zinc-blende BP in F-43m, Sb on B's site, neutral | PBEsol (partly with r2SCAN force constants) + T-matrix and Boltzmann transport (remark: the same calculation in r2SCAN missed its lab check; rough, as its electronic state depends on the k-points) | threshold defect concentration (10% decrease in lattice thermal conductivity κ_lat, 300 K): 1.8e+18 cm^-3 | threshold defect concentration (50% decrease in lattice thermal conductivity κ_lat, 300 K): 2.7e+19 cm^-3
Al-terminated θ-CuAl2(110) / about 5 Å of melt-quenched TaN / Al-terminated θ-CuAl2(110) junction, minimum-energy sample out of 3 small ones, bottom layer first, close-packed directions ∥ | GGA-PBEsol (remark: the same calculation in r2SCAN missed its lab check; a learned potential made the glass; the film has reacted with the leads) | W_sep,rigid at the weakest cut: 2.64 J/m² | relaxed work of separation at the weakest rigid cut: 2.55 J/m² | rigid work of separation (between the lower CuAl2 and the TaN): 3.80 J/m² | rigid work of separation (between the TaN and the upper CuAl2): 3.03 J/m²